Computed values

compound  space group  case  method  remark  ²⁷Al isotropic hyperfine coupling constant [MHz]  axial part b of the aluminum-27 hyperfine interaction (A∥ = A_iso + 2b) [MHz]
α-Al2O3  -  C_O–Cl_O center, charge 0, spin 1/2, about C1 symmetry, nucleus: Al with 5 O at 1.78 to 2.03 Å and 1 Cl at 2.28 Å, 4.86 Å from the atom with the most spin  hybrid DFT (HSE06)  the isotropic part lacks core polarization  20.3  2.12
wurtzite AlN  P63mc  Li on Al's site next to a vacancy of N, charge -2, spin 1/2, about Cs symmetry, nucleus: Al with 4 N at 1.86 to 1.91 Å, 5.86 Å from the atom with the most spin, mean of 2 alike  DD-PBE0 on HSE06 geometries  the isotropic part lacks core polarization  14.9  1.32